[DFT-r2SCAN] alpha-quartz SiO2 (P3221), vacancy of Si next to interstitial H, charge -3: net Bader charge of one oxygen atom located 0.8 Å from the centre of the defect = -1.61 e, net Bader charge of one silicon atom located 1.7 Å from the centre of the defect = 3.24 e, net Bader charge of one silicon atom located 1.8 Å from the centre of the defect = 3.21 e, net Bader charge of one oxygen atom located 2.1 Å from the centre of the defect = -1.61 e, net Bader charge of one oxygen atom located 2.5 Å from the centre of the defect = -1.60 e, net Bader charge of one oxygen atom located 2.7 Å from the centre of the defect = -1.54 e